DFT results

Compound  Space group  Case  Theory  Remark  Isotropic hyperfine coupling A_iso of the ⁷³Ge nucleus [MHz]  Anisotropic ⁷³Ge hyperfine coupling constant b (A∥ = a + 2b) [MHz]
zinc blende Si0.5Ge0.5  -  Si_i center, an ordered alloy, charge +1, spin 1/2, about C1 symmetry, nucleus: Ge with 5 Si at 2.39 to 2.76 Å and 2 Ge at 2.49 to 2.77 Å, part of the defect, 2.39 Å from the atom with the most spin  HSE06  this charge is never the stable one; sensitive to the k-mesh; rough, as it's sensitive to the k-mesh; the isotropic part lacks core polarization  4.73  -6.20
alpha-quartz GeO2  No. 152  nearest-neighbor V_O–H_i pair, charge 0, spin 1/2, about C1 symmetry, nucleus: Ge with 3 O at 1.78 to 2.17 Å, 2.78 Å from the atom with the most spin  r²SCAN on HSE06 geometries  this charge is never the stable one; the isotropic part lacks core polarization  -613  -3.06
Ge-I  -  V_Ge center, at the measured lattice, charge -3, spin 1/2, about C1 symmetry, nucleus: Ge with 3 Ge at 2.49 to 2.53 Å, with the most spin  r²SCAN on HSE06 geometries  probably depends on the cell's size; sensitive to the k-mesh; the isotropic part lacks core polarization  -160  -6.89